crystal  space group  case  theory  remark  result
4H-SiC  P63mc  C on Si's site next to a vacancy of Si, 4H polytype, charge -3, spin 1/2, on the hexagonal site of Si and the quasi-cubic site of Si, about Cs symmetry, nucleus: C with 1 C at 1.57 Å and 2 Si at 1.88 Å, with the most spin  r2SCAN on HSE06 geometries  in a test radical the isotropic part was over 25% off the all-electron value  ¹³C Fermi contact term a 177 MHz; ¹³C anisotropic hyperfine parameter b (A∥ = a + 2b) 67.8 MHz
diamond (carbon)  -  defect pair of a single vacancy and a H interstitial, charge -2, spin 1/2, about Cs symmetry, nucleus: C with 1 H at 1.10 Å and 3 C at 1.51 to 1.52 Å, 2.71 Å from the atom with the most spin  PBEsol on HSE06 geometries  -  ¹³C Fermi contact term a -5.31 MHz; ¹³C anisotropic hyperfine parameter b (A∥ = a + 2b) -0.59 MHz; Voronoi spin population of the atom 0.001 electrons